C14H16CdN2O6 in P21/c, #14
functional: r²SCAN+rVV10
electron effective mass: 17.00 m_e

Ba3Al2F12 in Pnnm, #58
functional: r2SCAN meta-GGA
electron effective mass: 0.50 m_e

Zr2TiPd4Sb4 in I-42m, #121
functional: r2SCAN meta-GGA
electron effective mass: 0.86 m_e

Sr5MnFe4O10 in Fmmm
functional: r²SCAN+U
electron effective mass: 0.37 m_e

CsC3N3Se3 in C2/c, #15
functional: r²SCAN+rVV10
electron effective mass: 0.67 m_e

Ba4SbAsO in I4mm, #107
functional: r²SCAN+rVV10
electron effective mass: 0.28 m_e

CuInZrSeS2 in Cmcm, #63
functional: r2SCAN meta-GGA
electron effective mass: 0.83 m_e

CsBaPSe4 in P21/m, #11
functional: r²SCAN+rVV10
electron effective mass: 0.72 m_e

Na2SnGeBr6 in R3, #146
functional: r²SCAN+rVV10
electron effective mass: 0.89 m_e

RbKSeS in P3m1, #156
functional: r²SCAN+rVV10
electron effective mass: 0.40 m_e

GaVO3 in P21/m, #11
functional: r²SCAN+U
electron effective mass: 3.90 m_e

FrZnCmSe3 in Cmcm
functional: r²SCAN+rVV10
electron effective mass: 0.45 m_e

Na2CdPuSe4 in P2/m, #10
functional: r²SCAN+rVV10
electron effective mass: 8.10 m_e

In2MoSbO8 in Cmmm, #65
functional: r²SCAN+U
electron effective mass: 2.30 m_e

Ga2AlVO6 in C2/c, #15
functional: r²SCAN+U
electron effective mass: 30.00 m_e

NaPaBr4 in C2/m, #12
functional: r²SCAN+rVV10
electron effective mass: 8.80 m_e

MgZnTe2 in Pmn21, #31
functional: r²SCAN+rVV10
electron effective mass: 0.17 m_e

ZnMn2O4 in Cm, #8
functional: r²SCAN+U
electron effective mass: 1.60 m_e

Ra2LuMoO6 in Immm, #71
functional: r²SCAN+U
electron effective mass: 0.92 m_e

La2MoN4 in P21/c, #14
functional: r2SCAN meta-GGA
electron effective mass: 1.50 m_e

VOF2 in P1
functional: r²SCAN+U
electron effective mass: 1.90 m_e

Na2AgMnCl5 in Cmc21, #36
functional: r²SCAN+U
electron effective mass: 0.46 m_e

Rb2Pb2Te2S in C2/m, #12
functional: r²SCAN+rVV10
electron effective mass: 0.61 m_e

Y2(SO4)3 in C2/c
functional: r2SCAN meta-GGA
electron effective mass: 6.10 m_e